At the r²SCAN level, manganese thiogallate (P$\bar{4}$2m, tetragonal) (temperature: 300 K) shows a lattice thermal conductivity of 15 W/(m K), an isotopically pure lattice thermal conductivity of 15 W/(m K), a lattice thermal conductivity in 100 nm grains of 7.2 W/(m K), a lattice thermal diffusivity of 8.9 mm²/s, an isochoric heat capacity of 1.71 MJ/(m³ K) and a heat capacity weighted anharmonic linewidth percent of frequency of 0.76.